Crystal  Space group  Method  Result
rhombohedral AlZnAsSe  R3m, No. 160  r2SCAN meta-GGA  elastic constant (C11) 127 GPa; elastic constant (C12) 44.5 GPa; elastic constant (C13) 36.7 GPa; elastic constant (C33) 137 GPa; elastic constant (C44) 32.9 GPa; elastic constant (C14) -11.8 GPa
orthorhombic SnMo₂Ti  Ama2, No. 40  r2SCAN meta-GGA  elastic constant (C11) 367 GPa; elastic constant (C12) 109 GPa; elastic constant (C13) 112 GPa; elastic constant (C22) 305 GPa; elastic constant (C23) 163 GPa; elastic constant (C33) 308 GPa